## orthorhombic Sn2Ca5 [Cccm]
r²SCAN results
density: 3.19 g/cm³
energy above competing phases: 50 meV/atom
cohesive energy: 3.03 eV/atom
states at Fermi level: 0.17 per eV per atom

## Sm2Pd4Ga3 [C2/m]
r²SCAN results
density: 9.38 g/cm³
energy above competing phases: 71 meV/atom
states at Fermi level: 0.58 per eV per atom